DFT results

formula & symmetry & case & functional & calculated energy gap [eV] \\
\hline
InAlO3 & R3m & -3.6% biaxial strain in the (11-20) plane, other dimensions held & r2SCAN0 & 5.59 \\
Nb2GaC MAX phase & P63/mmc & - & rVV10 & 0.00 \\
trigonal NbTi5C6 & P-3m1 & +1.5% [0001] uniaxial strain & HISS & 0.00 \\
TiV3C2N2 & I4/mmm & - & r2SCAN-L & 0.00 \\